Simulation summary

low-density a-InGaZnO4 model with ρ = 5.24 g·cm⁻³, In atom (bonded to 5 O; 3.99 Å from the defect) at interstitial H (charge -1; as a hydroxyl; nearest metals Zn at 2.7 Å, In at 2.8 Å, Ga at 2.8 Å, In at 3.0 Å and Zn at 3.1 Å)
functional: DFT-r2SCAN
remark: such values missed their lab check, which had only other elements; a learned potential made the glass; metals trap two of the electrons, and in HSE06 such forms are almost never as stable as charge +1; includes a lasting rearrangement of the glass; the sign means little, as η is near 1
quadrupole coupling C_Q of ¹¹⁵In: -185 MHz
field-gradient asymmetry η: 0.99